First-principles data

1. cotunnite HfO2: r2SCAN+rVV10 ΔHf -3.8 eV atom⁻¹ [measured: HfO2 (phase not stated): formation enthalpy -1140 kJ/mol (298 K)]